DFT results

According to DFT (PBEsol), Pb2ZrTiO6 (space group P4/mmm) (remark: doubtful) has a conduction-band effective mass of 0.74 m_0. According to DFT (PBEsol), CsLuTi2O6 (space group Amm2) (pressurized to 1.5 GPa) has a conduction-band effective mass of 1.78 m_0. At the DFT (PBE) level, Mo3WS8 (space group Imm2) (+0.75% uniaxial strain along [001]) (remark: doubtful) shows a conduction-band effective mass of 0.59 m_0. At the PBEsol+D3 level, MgCO3 (space group Pnma) shows a conduction-band effective mass of 1.79 m_0. At the AM05 level, SnZnS2 (space group R-3m) shows a conduction-band effective mass of 0.19 m_0. At the revTPSS level, Sr3AsSb (space group Pm-3m) (pressurized to 0.5 GPa) shows a conduction-band effective mass of 0.05 m_0. Measurements on unstrained InP (zincblende, F-43m) find an electron mass of 0.075 m_e (298 K). At the RPBE level, ZB InP ((001) in-plane biaxial strain of -1.2%) shows a conduction-band effective mass of 0.06 m_0. At the DFT (PBEsol) level, Ga4B3P7 (space group Cm) (-1.5% uniaxial strain along [001]) shows a conduction-band effective mass of 0.34 m_0. According to LAK, GeSi3O8 (space group C2) ((001) in-plane biaxial strain of -1%) has a conduction-band effective mass of 0.53 m_0. At the DFT (PBE) level, MgPbSSe (space group R3m) shows a conduction-band effective mass of 0.29 m_0. According to optB88-vdW, Mg2CdO3 (space group Immm) ((001) in-plane biaxial strain of +3%) has a conduction-band effective mass of 0.24 m_0. At the DFT (PBEsol) level, HgZn3Te4 (space group Amm2) (-3% [010] uniaxial strain, lateral dimensions fixed) shows a conduction-band effective mass of 0.06 m_0. At the DFT (PBE) level, SnGe2O6 (space group C2) ((001) in-plane biaxial strain of -2.4%) shows a conduction-band effective mass of 0.40 m_0. At the r2SCAN+D3(BJ) level, HfPtS4 (space group P2/m) shows a conduction-band effective mass of 0.44 m_0. At the DFT (PBEsol) level, PbZnTe2 (space group R3m) shows a conduction-band effective mass of 0.38 m_0. At the SCAN level, Ca2PH (space group P-6m2) (pressurized to 6 GPa) shows a conduction-band effective mass of 1.39 m_0. According to DFT (PBEsol), InPO4 (space group P3_121) (+1.5% shear deformation between [1-100] and [11-20]) has a conduction-band effective mass of 0.48 m_0. At the DFT (PBE) level, SnSiO4 (space group P2) (under uniaxial strain of -3% in the [010] direction) shows a conduction-band effective mass of 0.45 m_0. According to DFT (PBEsol), Na3Li2F5 (space group R-3m) has a conduction-band effective mass of 0.66 m_0. According to vdW-DF-cx, YAl3O6 (space group C2/m) (-2.4% biaxial strain in the (001) plane) has a conduction-band effective mass of 0.43 m_0. According to DFT (r2SCAN), YNbO4 (space group P21/c) (-1.5% biaxial strain in the (100) plane) (remark: doubtful) has a conduction-band effective mass of 0.70 m_0. According to DFT (PBEsol), K2GeF6 (space group P-3m1) (-0.75% uniaxial strain along [0001]) has a conduction-band effective mass of 0.67 m_0. At the DFT (PBE) level, SnGe2Si2 (space group Cm) (remark: doubtful: the gap is so narrow that the bands may be inverted) shows a conduction-band effective mass of 0.15 m_0. According to PBEsol+D3(BJ), MgZn6O7 (space group R3m) ((0001) in-plane biaxial strain of +3%) has a conduction-band effective mass of 0.16 m_0. At the DFT (r2SCAN) level, In5GaAl2N8 (space group Cm) ((001) in-plane biaxial strain of -2.4%) shows a conduction-band effective mass of 0.14 m_0. According to PBE+D3(BJ), HfSSe (space group C2/m) (remark: doubtful) has a conduction-band effective mass of 0.43 m_0. According to DFT (PBEsol), SnGeN2 (space group Ima2) (-1.5% biaxial strain in the (010) plane) has a conduction-band effective mass of 0.27 m_0. According to PBE+D3(BJ), In4Se3S (space group P3m1) has a conduction-band effective mass of 0.08 m_0. According to DFT-LDA, GaPO4 (space group I-4) has a conduction-band effective mass of 0.56 m_0. According to DFT (PBEsol), β-quartz GeO2 (space group P6222) (at 12 GPa) has a conduction-band effective mass of 0.41 m_0. At the DFT (PBE) level, Sc6InN7 (space group R-3m) (remark: doubtful: the gap is so narrow that the bands may be inverted) shows a conduction-band effective mass of 0.33 m_0. At the DFT (PBE) level, SnSi7C8 (space group R3m) shows a conduction-band effective mass of 0.45 m_0.